We ran PET-MAD-S 1.6 (machine-learned potential) on the neutral Ge_Ta defect in tantalum digermanide (TaGe2) (No. 153) (27-atom cell, Ta-rich) and found that its energy of formation is 3.7 eV.